Simulation summary

A surface Zn atom (bonded to 4 O, and to O of the adsorbate; 1.1 Å below the adsorbate-free surface's top heavy atom) beside reacted acetic acid (split into C2H3O2 (on Zn) and H (on O)) on hydroxyl-covered wurtzite-type ZnO(0001) bearing 5.6 bridge-bonded OH groups per square nanometer (coverage 0.92 per nm²) was studied in r2SCAN ΔSCF on r2SCAN+rVV10 geometries (remark: the slab has an unscreened polarization field; other products may be lower), where its final-state component of the Zn 2p3/2 CLS (referenced to the substrate line) equals 0.36 eV.